DFT results

Calculations on an O atom (bonded to 1 In and 2 Ga; 3.65 Å from the defect) at an O vacancy (charge +2; the missing O was bonded to 3 Ga; nearest metals Ga at 2.2 Å, Ga at 2.6 Å, Ga at 2.6 Å, Ga at 3.1 Å and Ga at 3.2 Å) in amorphous In-Ga oxide (In:Ga = 1:2) with HSE06 on r2SCAN geometries (remark: such values missed their lab check; a learned potential made the glass; includes a lasting rearrangement of the glass; the sign means little, as η is near 1) yield a ¹⁷O C_Q of -5.73 MHz.
Calculations on the aqueous species Co(C<sub>10</sub>H<sub>12</sub>N<sub>2</sub>O<sub>8</sub>)⁻ (octahedral, singlet, ligand bound by 2 amine N and 4 carboxyl O; ligand, in any protonation state: ethylenediaminetetraacetate) with ωB97M-V/SMD//B3LYP-D4 with no outer waters yield a HOMO energy of -10.208 eV, a lowest virtual orbital energy ε<sub>L</sub> (possibly a diffuse state) of 0.334 eV, an implicit solvation energy of -351.2 kJ mol⁻¹ and an electric dipole moment μ (centre-of-mass origin) of 21.99 D.
Calculations on an O atom (neighbours Ga at 1.93 Å (which has 4 O), In at 2.22 Å (6 O), Zn at 2.22 Å (4 O), In at 2.34 Å (6 O); 3.91 Å from the defect) at an O vacancy (charge +2; the missing O was bonded to 1 In and 2 Ga; nearest metals In at 1.9 Å, Ga at 2.5 Å, Ga at 2.6 Å, Ga at 3.0 Å and Ga at 3.3 Å) in amorphous indium gallium zinc oxide with an atomic ratio of In:Ga:Zn = 2:3:1 (spectrum broadened by 1 eV, photon energies calibrated using the experimental ZnO peak) with LAK with a full core hole on r2SCAN geometries (remark: not checked against measurements; a learned potential made the glass) yield a height of the only peak in the O K-edge absorption cross-section of 1.26 Mb.
Calculations on the reaction Te-O + NH3 → Te-NH2 + H-O of one molecule with one Te-O bond in amorphous TeO<sub>2</sub> network (for one 2.12 Å Te–O bond selected for low product energy, attacked Te coordinated by 4 O, leaving O by 2 Te, Te–O–Te angle 141°) with r2SCAN+rVV10 (remark: this method missed its lab check on reaction energies; a learned potential made the glass; other bonds change too) yield a ΔG<sub>rxn</sub> (25 °C, each gas at 1 bar) of 0.48 eV, a ΔG<sub>rxn</sub> (400 °C, each gas at 1 bar) of 1.13 eV and a ΔG<sub>rxn</sub> (900 °C, each gas at 1 bar) of 1.96 eV.
With PBEsol on HSE06 geometries, we obtain for the In–Nb complex (In<sub>Sn</sub>–Nb<sub>Sn</sub>) in rutile SnO<sub>2</sub> in P4<sub>2</sub>/mnm (charge +1, spin 1/2, about Cs symmetry, nucleus: In with 6 O at 2.09 to 2.28 Å, part of the defect, 2.28 Å from the atom with the most spin) a ¹¹⁵In nuclear quadrupole coupling constant of 178 MHz and a net spin within the atom's Voronoi cell of -0.004 electrons.
Calculations on Co at the La position (Co<sub>La</sub>) in hexagonal La<sub>2</sub>O<sub>3</sub> in P-3m1 (charge +2, spin 3, about Cs symmetry, nucleus: O with 1 Co at 1.79 Å and 3 La at 2.60 to 2.77 Å, 1.79 Å from the atom with the most spin, mean of 2 alike) with PBEsol on HSE06 geometries (remark: a lower, rearranged state exists; not a gapped ground state in this method) yield an isotropic hyperfine parameter a for ¹⁷O of -8.53 MHz, an anisotropic ¹⁷O hyperfine coupling constant b (A∥ = a + 2b) of 1.76 MHz, a ¹⁷O NQCC of 2.21 MHz and a net spin within the atom's Voronoi cell of 0.509 electrons.
With PBEsol ΔSCF on r2SCAN+rVV10 geometries, we obtain for a C atom (in C2H5Zn; bonded to 3 H and C) of the adsorbed product of the step O-H* + ZnEt2 → O-ZnEt* + C2H6 on hydroxylated (001) surface of monoclinic HfO<sub>2</sub> with 7.6 bridging OH groups per nm² (θ = 0.95 nm⁻²) (remark: not checked against measurements; the product may have lower forms) a C 1s XPS binding-energy shift relative to C bonded to 3 H and C in gaseous diethylzinc (DEZ) of -1.06 eV.
Calculations on P42/nmc tetragonal HfO<sub>2</sub>, Y on 12.5% of cation sites, compensating O vacancies on 3.12% of O sites (coherent with the (111) plane of the polar phase at 0% biaxial strain, in its own most stable orientation, one SQS supercell (Hf<sub>28</sub>Y<sub>4</sub>O<sub>62</sub>)) with r2SCAN+rVV10 (remark: this method missed its lab check; the tetragonal cell is distorted, and is tetragonal only on average) yield an energy relative to the polar orthorhombic Pca2_1 film of -6.2 meV per formula unit.
With ωB97M-V//r2SCAN+rVV10, we obtain for the reaction O-H* + O-AlMe2* → (O)2AlMe* + CH4 (later ligand exchange; following O-H* + AlMe3 → O-AlMe2* + CH4; the grafted Al is bonded to one O and one OH of the surface) on a-Ta<sub>2</sub>O<sub>5</sub> with 4.7 OH/nm² (surface supercell of 1.27 nm²) (remark: r2SCAN+rVV10 missed its lab check on barriers; one patch of a glass that a learned potential made) an energy barrier of 1.17 eV and a backward barrier from the adsorbed products of 1.44 eV.
With r2SCAN meta-GGA, we obtain for B_Ti substitutional defect in amorphous Ti<sub>42</sub>Si<sub>8</sub>N<sub>50</sub> (arithmetic mean over sites) (remark: not checked against measurements; a learned potential made the glass) a site-substitution energy against elemental bulk B and Ti of 2.76 eV.
Calculations on an H atom (neighbours Ga at 1.53 Å (which has 3 O), In at 2.42 Å (5 O); nearest O at 2.45 and 2.56 Å; H at 2.17 Å) at an O vacancy holding two H (charge 0; as two H on metals; the missing O was bonded to 2 In and 2 Ga; nearest metals In at 1.9 Å, Ga at 2.1 Å, In at 2.1 Å, Ga at 2.9 Å and Ga at 3.4 Å) in amorphous In-Ga oxide (In:Ga = 2:1) with LAK on r2SCAN geometries (remark: such values missed their lab check, which had only other elements; a learned potential made the glass; includes a lasting rearrangement of the glass) yield a C_Q(²H) of 0.087 MHz and a quadrupolar asymmetry parameter η<sub>Q</sub> of 0.08.
With HSE06 at r2SCAN's lattice, we obtain for interstitial F next to interstitial F in wurtzite GaN in P63mc (charge -1, Cs symmetry, local vibrational mode: the highest of 4 found about its light atoms, in a phonon gap) (remark: its lab check passed, but had no case like this) a harm. freq. of 494 cm-1.
Calculations on Tc at the Ti position (Tc<sub>Ti</sub>) in antiferrodistortive TiSrO<sub>3</sub> (N↑ − N↓ equivalent to 2 μB at q = +1 and 3 μB at q = 0) with HISS (remark: depends on the cell's size; may include a distortion of the host itself; this method missed its lab check) yield an E(1+/0) - E<sub>VBM</sub> of 1.82 eV and a donor ionization energy (1+/0) of 2.24 eV.
Calculations on substitutional Be (Be<sub>C</sub>) in cubic diamond (C) (charge 0, spin 1, about Cs symmetry, nucleus: C with 3 C at 1.49 to 1.52 Å and 1 Be at 1.64 Å, 2.74 Å from the atom with the most spin) with HSE06 hybrid DFT yield an A(¹³C) principal value (smallest in magnitude) of 8.38 MHz, an A(¹³C) principal value (second largest in magnitude) of 9.23 MHz, a principal ¹³C hyperfine coupling constant of largest magnitude of 38.1 MHz and a core-polarization contribution to the ¹³C isotropic hyperfine coupling constant of -11.0 MHz.
Calculations on Cd at the Si position (Cd<sub>Si</sub>) in zircon (ZrSiO<sub>4</sub>) (μ<sub>i</sub> = μ<sub>i</sub>(pure element) for every species) with r2SCAN with HSE06 band edges (remark: not converged with the cell's size; not checked against measurements) yield a defect formation energy with E<sub>F</sub> halfway between the VBM and CBM of 8.98 eV and a most stable charge state with the Fermi level at midgap of -2 e.
Calculations on the As–F complex (As<sub>Ge</sub>–F<sub>O</sub>) in tetragonal GeO<sub>2</sub> (charge +1, spin 1/2, about Cs symmetry, nucleus: O with 2 Ge at 1.88 to 1.89 Å and 1 As at 1.93 Å, 1.93 Å from the atom with the most spin, mean of 2 alike) with PBEsol on HSE06 geometries (remark: this charge is never the stable one) yield an isotropic hyperfine parameter a for ¹⁷O of -104 MHz, an anisotropic ¹⁷O hyperfine coupling constant b (A∥ = a + 2b) of -13.5 MHz, a ¹⁷O NQCC of 7.98 MHz and a net spin within the atom's Voronoi cell of 0.089 electrons.